DFT results

r2SCAN predicts that Ti3C (Immm, No. 71) has a density of states within about 0.2 eV of the Fermi level of 0.865 states/eV per atom, a mean Fermi velocity of 2.513 10⁵ m/s, a Drude plasma energy (mean over directions) of 3.491 eV and a resistivity times mean free path, ρλ (mean over directions) of 11.60 10⁻¹⁶ Ω m².
PBEsol predicts that Mo4Cu3Pt (Fmm2) (on the lattice of Mo4Ir3Pt) has a density of states within about 0.2 eV of the Fermi level of 0.718 states/eV per atom.
BEEF-vdW gives Fe3Sn2Pb (P-6m2, No. 187) a density of states within about 0.2 eV of the Fermi level of 0.675 states/eV per atom, a spin polarisation near the Fermi level of -14.03 % and a largest spin moment on one atom of 2.366 μB.
r2SCAN predicts that InAsO2 (R-3m, No. 166) has a density of states within about 0.2 eV of the Fermi level of 0.138 states/eV per atom.
PBEsol+SOC gives Y4ScAl5 (P4/mmm, No. 123) a density of states within about 0.2 eV of the Fermi level of 0.410 states/eV per atom.
LDA gives AgGa2SbSe2 (I-4m2) a density of states within about 0.2 eV of the Fermi level of 0.062 states/eV per atom.
LDA (VWN) gives W2SiGe (P2/m) (on the lattice of Ti2SiGe) (remark: doubtful: a control may not isolate what it is meant to, or may not be quite as described) a density of states within about 0.2 eV of the Fermi level of 0.855 states/eV per atom and a mean Fermi velocity of 4.314 10⁵ m/s.
HSE06 gives YPd2ZnGa2 (P-3m1, No. 164) a density of states within about 0.2 eV of the Fermi level of 0.361 states/eV per atom.